DFT results

RuW4Ta5 (P4/mmm)
functional: vdW-DF2
density of states within about 0.4 eV of the Fermi level: 0.581 states/eV per atom

PdNi5 (P-6m2), (11-20) surface, 7.6 Å film
functional: HISS
density of states within about 0.2 eV of the Fermi level: 0.196 states/eV per atom
spin polarisation near the Fermi level: -1.27 %
largest spin moment on one atom: 1.018 μB